First-principles data

monoclinic Ca2ZnSbAs [No. 11] by r²SCAN+rVV10 => electrons per atom (filled shells, Zn 3d) 10, band centre from the valence band top (filled shells, Zn 3d) -7.63 eV, electrons per atom (filled shells, Sb 5s) 1.8, band centre from the valence band top (filled shells, Sb 5s) -9.41 eV, electrons per atom (filled shells, Sb 5p) 4.8, band centre from the valence band top (filled shells, Sb 5p) -2.32 eV
hexagonal Sr2Co12P7 [No. 174] by r2SCAN => electrons per atom (filled shells, Co 3d) 8.0, band centre from the Fermi level (filled shells, Co 3d) -2.17 eV, electrons per atom (filled shells, P 3p) 3.9, band centre from the Fermi level (filled shells, P 3p) -5.09 eV
monoclinic Cs2Fe2Br7 [No. 8] by r²SCAN+U+rVV10 => electrons per atom (filled shells, Cs 5p) 6.0, band centre from the valence band top (filled shells, Cs 5p) -7.01 eV, electrons per atom (filled shells, Fe 3d) 6.1, band centre from the valence band top (filled shells, Fe 3d) -4.67 eV, electrons per atom (filled shells, Br 4p) 5.6, band centre from the valence band top (filled shells, Br 4p) -1.75 eV
rhombohedral Ta3V3Ir2 [No. 155] by r2SCAN => electrons per atom (filled shells, Ta 5d) 4.1, band centre from the Fermi level (filled shells, Ta 5d) -2.69 eV, electrons per atom (filled shells, V 3d) 3.9, band centre from the Fermi level (filled shells, V 3d) -1.88 eV, electrons per atom (filled shells, Ir 5d) 7.8, band centre from the Fermi level (filled shells, Ir 5d) -3.89 eV
BaLa2In2O7 [P42/mnm] by r2SCAN => electrons per atom (filled shells, In 5s) 0.5, band centre from the valence band top (filled shells, In 5s) -4.91 eV, electrons per atom (filled shells, In 5p) 0.7, band centre from the valence band top (filled shells, In 5p) -2.89 eV, electrons per atom (filled shells, O 2p) 4.9, band centre from the valence band top (filled shells, O 2p) -1.59 eV
monoclinic ordered Sc3AsTe1.5Se0.5 [No. 12] by r2SCAN => electrons per atom (filled shells, Sc 3d) 1.9, band centre from the Fermi level (filled shells, Sc 3d) -2.92 eV, electrons per atom (filled shells, As 4s) 1.6, band centre from the Fermi level (filled shells, As 4s) -11.69 eV, electrons per atom (filled shells, As 4p) 4.1, band centre from the Fermi level (filled shells, As 4p) -3.59 eV
C6H8N2O4 [P21/c] by r²SCAN+rVV10 => electrons per atom (filled shells, N 2p) 3.6, band centre from the valence band top (filled shells, N 2p) -4.04 eV
monoclinic LiTlOs2O8 [No. 12] by r2SCAN => electrons per atom (filled shells, O 2p) 4.7, band centre from the Fermi level (filled shells, O 2p) -4.99 eV
orthorhombic Pd5AuBi2 [No. 51] by r2SCAN => electrons per atom (filled shells, Bi 6p) 3.1, band centre from the Fermi level (filled shells, Bi 6p) -4.09 eV
C13H10CrO5 [P-1] by r²SCAN+rVV10 => electrons per atom (filled shells, O 2p) 4.5, band centre from the valence band top (filled shells, O 2p) -5.64 eV
rhombohedral Rb2LiGa3F12 [No. 166] by r2SCAN => electrons per atom (filled shells, F 2p) 5.7, band centre from the valence band top (filled shells, F 2p) -1.56 eV
tetragonal SrAgZn2F8 [No. 82] by r2SCAN => electrons per atom (filled shells, Ag 4d) 9.3, band centre from the valence band top (filled shells, Ag 4d) -1.82 eV, electrons per atom (filled shells, Zn 3d) 9.9, band centre from the valence band top (filled shells, Zn 3d) -3.17 eV, electrons per atom (filled shells, F 2p) 5.7, band centre from the valence band top (filled shells, F 2p) -2.47 eV
C8H24N2O4S [P42/nmc] by r²SCAN+rVV10 => electrons per atom (filled shells, C 2p) 3.1, band centre from the valence band top (filled shells, C 2p) -5.35 eV, electrons per atom (filled shells, H 1s) 0.6, band centre from the valence band top (filled shells, H 1s) -5.50 eV, electrons per atom (filled shells, O 2p) 4.9, band centre from the valence band top (filled shells, O 2p) -2.21 eV
orpiment (arsenic(III) sulfide) [No. 14] by r²SCAN+rVV10 => electrons per atom (filled shells, As 4s) 1.8, band centre from the valence band top (filled shells, As 4s) -10.06 eV, electrons per atom (filled shells, As 4p) 2.7, electrons per atom (filled shells, S 3p) 4.4, band centre from the valence band top (filled shells, S 3p) -2.54 eV
Hf2Pt9Bi [P4/mmm] by r2SCAN => electrons per atom (filled shells, Hf 5d) 2.8, band centre from the Fermi level (filled shells, Hf 5d) -4.39 eV, electrons per atom (filled shells, Pt 5d) 9.0, band centre from the Fermi level (filled shells, Pt 5d) -3.87 eV, electrons per atom (filled shells, Bi 6s) 1.8, band centre from the Fermi level (filled shells, Bi 6s) -11.79 eV
tetragonal La2MgRh3Ga4 [No. 115] by r2SCAN => electrons per atom (filled shells, La 5d) 2.1, band centre from the Fermi level (filled shells, La 5d) -2.45 eV, electrons per atom (filled shells, La 4f) 0.2, band centre from the Fermi level (filled shells, La 4f) -1.65 eV, electrons per atom (filled shells, Rh 4d) 8.4, band centre from the Fermi level (filled shells, Rh 4d) -2.37 eV
monoclinic BaSr2TeO6 [No. 14] by r2SCAN => electrons per atom (filled shells, Ba 5p) 5.8, band centre from the valence band top (filled shells, Ba 5p) -10.74 eV, electrons per atom (filled shells, Te 5s) 0.7, band centre from the valence band top (filled shells, Te 5s) -8.59 eV, electrons per atom (filled shells, Te 5p) 1.2, band centre from the valence band top (filled shells, Te 5p) -4.60 eV
orthorhombic AgMnZrS4 [No. 74] by r2SCAN => electrons per atom (filled shells, Ag 4d) 9.7, band centre from the valence band top (filled shells, Ag 4d) -3.45 eV, electrons per atom (filled shells, Mn 3d) 5.2, band centre from the valence band top (filled shells, Mn 3d) -3.33 eV, electrons per atom (filled shells, Zr 4d) 2.5, electrons per atom (filled shells, S 3p) 4.8
tetragonal La2OsO5 [No. 87] by r2SCAN => electrons per atom (filled shells, O 2p) 4.8, band centre from the valence band top (filled shells, O 2p) -3.31 eV
orthorhombic FeRh2Ir2 [No. 71] by r2SCAN => electrons per atom (filled shells, Fe 3d) 6.5, band centre from the Fermi level (filled shells, Fe 3d) -3.57 eV, electrons per atom (filled shells, Rh 4d) 8.2, band centre from the Fermi level (filled shells, Rh 4d) -3.19 eV, electrons per atom (filled shells, Ir 5d) 7.9, band centre from the Fermi level (filled shells, Ir 5d) -3.64 eV
tetragonal CaZnSb2 [No. 139] by r²SCAN+rVV10 => electrons per atom (filled shells, Zn 3d) 10, band centre from the Fermi level (filled shells, Zn 3d) -8.01 eV, electrons per atom (filled shells, Sb 5s) 1.8, band centre from the Fermi level (filled shells, Sb 5s) -9.42 eV, electrons per atom (filled shells, Sb 5p) 4.2, band centre from the Fermi level (filled shells, Sb 5p) -2.84 eV
cubic HfTiMnIr [No. 216] by r2SCAN => electrons per atom (filled shells, Hf 5d) 3.1, band centre from the Fermi level (filled shells, Hf 5d) -3.15 eV, electrons per atom (filled shells, Ti 3d) 2.8, band centre from the Fermi level (filled shells, Ti 3d) -2.54 eV, electrons per atom (filled shells, Mn 3d) 6.0, band centre from the Fermi level (filled shells, Mn 3d) -1.49 eV
tetragonal La2Pd3ZnSn4 [No. 115] by r2SCAN => electrons per atom (filled shells, Zn 3d) 9.9, band centre from the Fermi level (filled shells, Zn 3d) -7.61 eV, electrons per atom (filled shells, Sn 5s) 1.4, band centre from the Fermi level (filled shells, Sn 5s) -7.72 eV, electrons per atom (filled shells, Sn 5p) 2.9, band centre from the Fermi level (filled shells, Sn 5p) -2.88 eV
monoclinic La2Cu3Au2 [No. 12] by r2SCAN => electrons per atom (filled shells, Au 5d) 9.6, band centre from the Fermi level (filled shells, Au 5d) -5.17 eV
monoclinic Sr8Ag2Zn [No. 8] by r2SCAN => electrons per atom (filled shells, Ag 4d) 9.9, band centre from the Fermi level (filled shells, Ag 4d) -4.91 eV, electrons per atom (filled shells, Zn 3d) 10, band centre from the Fermi level (filled shells, Zn 3d) -7.19 eV
rhombohedral Zn2FeSbO6 [No. 146] by r²SCAN+U => electrons per atom (filled shells, Sb 5p) 1.1, band centre from the valence band top (filled shells, Sb 5p) -4.94 eV, electrons per atom (filled shells, O 2p) 5.2, band centre from the valence band top (filled shells, O 2p) -2.73 eV
orthorhombic La2B3C2 [No. 65] by r2SCAN => electrons per atom (filled shells, La 5d) 1.9, band centre from the Fermi level (filled shells, La 5d) -2.90 eV, electrons per atom (filled shells, La 4f) 0.2, band centre from the Fermi level (filled shells, La 4f) -1.88 eV, electrons per atom (filled shells, B 2p) 2.3, band centre from the Fermi level (filled shells, B 2p) -4.41 eV
CdMo6Se8 [R-3] by r2SCAN => electrons per atom (filled shells, Cd 4d) 10, band centre from the Fermi level (filled shells, Cd 4d) -9.35 eV, electrons per atom (filled shells, Mo 4d) 5.2, band centre from the Fermi level (filled shells, Mo 4d) -2.43 eV, electrons per atom (filled shells, Se 4p) 4.5, band centre from the Fermi level (filled shells, Se 4p) -3.38 eV
tetragonal LaIn [No. 123] by r2SCAN => electrons per atom (filled shells, La 5d) 2.2, band centre from the Fermi level (filled shells, La 5d) -1.64 eV, electrons per atom (filled shells, La 4f) 0.1, band centre from the Fermi level (filled shells, La 4f) -0.95 eV, electrons per atom (filled shells, In 5s) 1.2, band centre from the Fermi level (filled shells, In 5s) -5.27 eV
orthorhombic La2InN [No. 63] by r2SCAN => electrons per atom (filled shells, La 5d) 1.8, band centre from the Fermi level (filled shells, La 5d) -2.14 eV, electrons per atom (filled shells, La 4f) 0.2, band centre from the Fermi level (filled shells, La 4f) -2.11 eV, electrons per atom (filled shells, In 5s) 1.2, band centre from the Fermi level (filled shells, In 5s) -5.49 eV
tetragonal Mg2Co5AlB2 [No. 127] by r2SCAN => electrons per atom (filled shells, Co 3d) 8.0, band centre from the Fermi level (filled shells, Co 3d) -1.66 eV, electrons per atom (filled shells, Al 3p) 2.6, band centre from the Fermi level (filled shells, Al 3p) -3.49 eV, electrons per atom (filled shells, B 2p) 2.8, band centre from the Fermi level (filled shells, B 2p) -4.22 eV
monoclinic C14H12CdN8S2 [No. 15] by r²SCAN+rVV10 => electrons per atom (filled shells, Cd 4d) 10, band centre from the valence band top (filled shells, Cd 4d) -6.76 eV, electrons per atom (filled shells, C 2p) 2.6, band centre from the valence band top (filled shells, C 2p) -5.01 eV, electrons per atom (filled shells, N 2p) 3.5, band centre from the valence band top (filled shells, N 2p) -4.31 eV